Simulation summary

[r2SCAN+U shifted to the HSE06 gap] La3MoO6 (space group R-3): refractive index for 589 nm light polarised normal to the c axis = 2.19, refractive index at 589 nm for light polarized along c = 2.16
[r2SCAN+U shifted to the HSE06 gap] CaInUCl6 (space group P-31c): refractive index for 589 nm light polarised normal to the c axis = 1.84, refractive index at 589 nm for light polarized along c = 1.82
[r2SCAN+rVV10 shifted to the HSE06 gap] TlPdI2Br6 (space group P1): index of refraction at 589 nm along a principal axis tilted 48° from a = 2.12, refractive index n at 10° from [010] (λ = 589 nm) = 2.72, refractive index (589 nm, 25° from c) = 3.37
[r2SCAN shifted to the HSE06 gap] Li6TlNbO6 (space group R-3m): refractive index for 589 nm light polarised normal to the c axis = 2.19, refractive index at 589 nm for light polarized along c = 2.12
[r2SCAN+U shifted to the HSE06 gap] Cr2TcAsO6 (space group P1): refractive index (589 nm, 30° from c) = 2.71, refractive index n at 18° from [010] (λ = 589 nm) = 3.07, index of refraction at 589 nm along a principal axis tilted 52° from a = 3.23
[r2SCAN shifted to the HSE06 gap + spin-orbit coupling] BiGaO3 (space group Pnma): index of refraction along a at a wavelength of 589 nm = 2.59, refractive index n_b at 589 nm = 2.65, refractive index at 589 nm for light polarized along c = 2.65
[r2SCAN+rVV10 shifted to the HSE06 gap] C8H8CuF6N4Sb (space group P-1): refractive index n at 15° from [010] (λ = 589 nm) = 1.64, index of refraction at 589 nm along a principal axis tilted 34° from a = 1.88, refractive index (589 nm, 8° from c) = 1.98
[r2SCAN+rVV10 shifted to the HSE06 gap] Mg(SCN)2·4H2O (space group P21/c): refractive index (589 nm, 4° from c) = 1.54, principal refractive index at 589 nm (axis close to the bc-plane normal) = 1.72, refractive index n_b at 589 nm = 1.85
[r2SCAN+U shifted to the HSE06 gap] Li5MnBr8 (space group Cmmm): index of refraction along a at a wavelength of 589 nm = 1.50, refractive index n_b at 589 nm = 1.66, refractive index at 589 nm for light polarized along c = 1.95
[r2SCAN shifted to the HSE06 gap] Ba3CaRhO6 (space group R-3c): refractive index for 589 nm light polarised normal to the c axis = 1.78, refractive index at 589 nm for light polarized along c = 1.36
[r2SCAN+rVV10 shifted to the HSE06 gap] Cs2TlCl3 (space group R-3c): refractive index for 589 nm light polarised normal to the c axis = 1.77, refractive index at 589 nm for light polarized along c = 1.82
[r2SCAN+rVV10 shifted to the HSE06 gap] NiS6F2 (space group C2/m): refractive index at 589 nm for light polarized along c = 2.16, refractive index n_b at 589 nm = 2.48, index of refraction along a at a wavelength of 589 nm = 2.73
[r2SCAN+rVV10 shifted to the HSE06 gap] Na2CdBr2Cl2 (space group Cmmm): index of refraction along a at a wavelength of 589 nm = 1.80, refractive index n_b at 589 nm = 1.77, refractive index at 589 nm for light polarized along c = 1.81
[r2SCAN+U shifted to the HSE06 gap] CrSn(SO4)2 (space group C2/m): refractive index n_b at 589 nm = 1.78, index of refraction at 589 nm along a principal axis tilted 30° from a = 1.79, refractive index (589 nm, 28° from c) = 1.83
[r2SCAN shifted to the HSE06 gap] Sr3Sc2O5Te (space group P4/mmm): refractive index for 589 nm light polarised normal to the c axis = 2.22, refractive index at 589 nm for light polarized along c = 2.24
[r2SCAN+rVV10 shifted to the HSE06 gap] RbKSn2Sb2 (space group P3m1): refractive index for 589 nm light polarised normal to the c axis = 4.59, refractive index at 589 nm for light polarized along c = 3.23